DFT results

Compound  Symmetry  Case  Functional  Remark  Result
In2Ga5P2As5  Imm2  neutral P-on-In antisite (next to 4 As), 28-atom cell, from the pure elements  HSE06 hybrid DFT  doubtful: it includes the strain energy of another functional's geometry  formation energy E$_f$ 2.40 eV
manganese germanide (Mn$_3$Ge)  P6$_3$/mmc, No. 194  In$_{\mathrm{Ge}}$ center, 1 in 6  PBEsol+DMFT  -  largest long-lived d-shell local moment in the paramagnetic state 1.684 Bohr magnetons; maximum instantaneous local moment of a d shell 2.506 Bohr magnetons